DFT results

Within r²SCANh, CeCu₂Si₂ [I4/mmm] is found to have a formation energy per atom of -0.7 eV per atom.
Mg3Al2Si3O12 [Ia-3d] was studied in DFT-r2SCAN, where its formation energy per atom equals -3.1 eV per atom. In the lab, Mg3Al2Si3O12 (Ia-3d) shows a formation enthalpy of -3.2636 eV/atom (pyrope, 298 K).
Within r²SCAN+D4, chalcopyrite-type zinc germanium phosphide is found to have a formation energy per atom of -0.3 eV per atom. In the lab, it shows a formation enthalpy of -96.7 kJ/mol.
C15 LaPt2 [Fd-3m] was studied in revTPSS, where its formation energy per atom equals -1.0 eV per atom.